First-principles data

crystal & symmetry & system & method & density of states within about 0.4 eV of the Fermi level [states/eV per atom] \\
\hline
trigonal Ga₃N₂As & P3m1 & Ga-site Cd (site 3 of 6), site fraction 1/18 & r2SCAN+D3(BJ) & 0.064 \\
tetragonal TiNbSi₂As₂ & P4mm & neutral vacant Si site, 24-atom host supercell & SCAN & 0.357 \\
trigonal TaSn₂S₃Se₃ & P3m1 & neutral vacant Ta site, 36-atom host supercell & rMS-RPBEl & 0.185 \\
tetragonal La₂AgCu₃As₄ & P-4m2 & neutral vacant La site, 30-atom host supercell & DFT-PBEsol & 0.288 \\